According to r2SCAN, ZrSi2 in Cmcm has a crystallographic density Dx of 4.87 g cm⁻³, a decomposition energy (negative if stable) of -2 meV per atom, a cohesive energy Ec of 5.66 eV per atom and a N(EF) of 0.21 per eV per atom. When ZrSi2 (Cmcm) is measured, the density is 4880 kg/m³ (orthorhombic). At the r2SCAN level, Hf1 Mg2 Sc2 in I4/mmm shows a crystallographic density Dx of 4.55 g cm⁻³, a decomposition energy (negative if stable) of -2 meV per atom, a cohesive energy Ec of 3.60 eV per atom and a N(EF) of 0.73 per eV per atom. According to r2SCAN, CsCl-type ZrRu has a crystallographic density Dx of 9.22 g cm⁻³, a decomposition energy (negative if stable) of -218 meV per atom, a cohesive energy Ec of 6.71 eV per atom and a N(EF) of 0.23 per eV per atom. At the HSE06 level, ordered Ta0.5Nb0.5WS4 in Pmm2 shows a crystallographic density Dx of 6.03 g cm⁻³ and a decomposition energy (negative if stable) of 30 meV per atom.